Formula	System	Functional	Remark	Ground-state intrinsic atomic orbital charge q_IAO of F [e]
a-HfO₂ on monolayer WS₂	added F atom (bonded to 1 Hf at 1.91 Å; 1.5 Å into the amorphous HfO2 from the interface) at an O dangling bond (backed by one Hf) with F in place of the O (charge 0; 1.5 Å into the amorphous HfO2 from the interface) in a stack	HSE06 on HSE06+D3(BJ) geometries	one small model of the interface	-0.50